First-principles data

[HSE] SiGe (Cm): calculated width of the largest electronic gap close to EF = 1.222 eV, calculated occupied-unoccupied gap = 1.222 eV [lab value: Si0.5Ge0.5 (alloy, amorphous): optical gap 1.45 eV (film, hydrogenated a-Si,Ge:H, about 50 at.% Ge, glow discharge, Tauc plot)]
[HSEsol] HgMg4ZnS4Se2 (Cm): calculated width of the largest electronic gap close to EF = 2.401 eV, calculated occupied-unoccupied gap = 2.401 eV
[DFT-LDA] HgZn2S3 (P63mc): calculated width of the largest electronic gap close to EF = 0.543 eV, calculated occupied-unoccupied gap = 0.543 eV
[GGA-PBE] MgZnO2 (Cm), neutral O vacancy (site 8 of 8), 32-atom cell: calculated width of the largest electronic gap close to EF = 1.406 eV, calculated occupied-unoccupied gap = 1.406 eV [lab value: Mg0.5Zn0.5O (alloy): band gap 4.5 eV (film, metastable solid solution)]